First-principles data

V_N in an amorphous-ZrO2 stack between TiN(001) electrodes, N = 8.6×10¹³ cm⁻², inside the electrode at 4.2 Å from interface 1, first shell of 6 Ti by GGA-PBEsol (remark: one site in one model; not checked against measurements) => ΔEf at the gate-electrode Fermi level, N2 molecules as reference 2.65 eV
N on O's site in a stack of amorphous HfO2 between TiN(001) electrodes, 3-fold Hf-coordinated site in a-HfO2, 8.6 Å from the electrode's outermost plane at interface 1, 8.6×10¹³ cm⁻² by LAK (remark: one site in one model; not checked against measurements) => defect formation energy for electrons exchanged with the electrode Fermi level, with respect to N2 and O2 molecules 3.09 eV